DFT results

TlNb(PO4)2 (C2/m) | r²SCAN | m*_DOS (electrons) 2.4 m_0 | NC (300 K) 9.5e+19 cm^-3 | gap to the next-higher conduction band 0.12 eV | effective mass of a hole (m*h) 4.9 m_0 | m*_DOS,h 9.1 m_0 | valence-band effective DOS at room temperature 6.9e+20 cm^-3
Ba4InIrO8 (Cmmm) | r²SCAN | m*_DOS (electrons) 15 m_0 | NC (300 K) 1.4e+21 cm^-3 | gap to the next-higher conduction band in the same spin channel 0.00 eV | effective mass of a hole (m*h) 5.1 m_0 | m*_DOS,h 6.5 m_0 | valence-band effective DOS at room temperature 4.2e+20 cm^-3
CaMoSiO5 (C2/c) | r²SCAN+U | m*_DOS (electrons) 3.9 m_0 | NC (300 K) 2e+20 cm^-3 | gap to the next-higher conduction band in the same spin channel 1.05 eV | effective mass of a hole (m*h) 1.2 m_0 | m*_DOS,h 8.8 m_0 | valence-band effective DOS at room temperature 6.6e+20 cm^-3
ReP2O7 (P-1) | r²SCAN | m*_DOS (electrons) 3.7 m_0 | NC (300 K) 1.8e+20 cm^-3 | gap to the next-higher conduction band in the same spin channel 0.05 eV | effective mass of a hole (m*h) 6.7 m_0 | m*_DOS,h 9.3 m_0 | valence-band effective DOS at room temperature 7.1e+20 cm^-3
dicesium disulfide (Immm) | r²SCAN+rVV10 | m*_DOS (electrons) 1.1 m_0 | NC (300 K) 2.8e+19 cm^-3 | gap to the next-higher conduction band 1.14 eV | effective mass of a hole (m*h) 1.7 m_0 | m*_DOS,h 1.6 m_0 | valence-band effective DOS at room temperature 5.3e+19 cm^-3
FeOF (P21/c) | r²SCAN+U | m*_DOS (electrons) 7.6 m_0 | NC (300 K) 5.2e+20 cm^-3 | gap to the next-higher conduction band in the same spin channel 0.07 eV | effective mass of a hole (m*h) 2.4 m_0 | m*_DOS,h 4.1 m_0 | valence-band effective DOS at room temperature 2.1e+20 cm^-3
paraelectric antimony sulfide iodide | r²SCAN+rVV10 | m*_DOS (electrons) 1.3 m_0 | NC (300 K) 3.7e+19 cm^-3 | gap to the next-higher conduction band 0.00 eV | effective mass of a hole (m*h) 0.99 m_0 | m*_DOS,h 4.8 m_0 | valence-band effective DOS at room temperature 2.7e+20 cm^-3
Zn3FeCr8S16 (R3m) | r²SCAN | m*_DOS (electrons) 4.2 m_0 | NC (300 K) 2.2e+20 cm^-3 | gap to the next-higher conduction band in the same spin channel 0.00 eV | exchange splitting between the conduction band minima of the two spin channels 0.03 eV | effective mass of a hole (m*h) 4.4 m_0 | m*_DOS,h 4.2 m_0